Simulation summary

Within r²SCAN, HfSb (P6_3/mmc) is found to have an average Bader volume of Hf of 16.4 Å^3 and an average Bader volume of Sb of 33.3 Å^3.
Within r2SCAN+rVV10, Ba3Nb2S7 (I4/mmm) is found to have a bare conduction-electron plasma energy E_p of 2.98 eV, a minimum unscreened plasma energy over polarizations of 0.40 eV, a position of the lowest plasmon resonance of 1.22 eV, an energy width of the transparent range above the plasmon of 0.38 eV, a solar absorptance of an opaque sample of 63 % and a light transmittance τ_v of a 10 nm layer of 61 %.
W6B4C (Pbam) was studied in r²SCAN, where its orbital-resolved DOS at E_F for W 5d (eV⁻¹ per W atom) equals 0.45, its orbital-resolved DOS at E_F for B 2p (eV⁻¹ per B atom) equals 0.065 and its orbital-resolved DOS at E_F for C 2p (eV⁻¹ per C atom) equals 0.056.
The 119Sn Mössbauer spectrum of LaZnFeSnO6 (Pc) was studied in r²SCAN, where its Sn Mössbauer isomer shift with respect to CaSnO3 or SnO2 equals 0.20 mm/s, its quadrupole splitting (QS) at the Sn site equals 0.43 mm/s, its principal component of the electric field gradient at the tin site equals -5.17 ×10²¹ V/m² and its Sn-site field-gradient asymmetry parameter equals 0.26.